LAK on r2SCAN+rVV10 geometries predicts that the 2H polytype of WSe2 (P63/mmc) with vanadium replacing 12.5% of the tungsten (2.0×10²¹ dopant atoms per cm³) (layered crystal in bulk form, neutral dopant superlattice, r2SCAN+rVV10 cell parameters of the undoped host, SOC excluded) (remark: not checked against measurements) has a mean energy of the majority-spin V d level in the valence band relative to the VBM of -0.81 eV, a bottom of the majority-spin V d level in the valence band (above the valence band edge) of -1.12 eV, an upper edge of the majority-spin V d band in the valence band, relative to the VBM of -0.18 eV, a filling fraction of the majority-spin V d level lying in the VB of 94 % and a share on V of the majority-spin V d level in the valence band of 34 %.